Calculated properties

Compound	Symmetry	Method	Formation energy [eV per atom]
Ti4Co7Si6	Im-3m	MACE-MPA-0 (machine-learned potential)	-0.7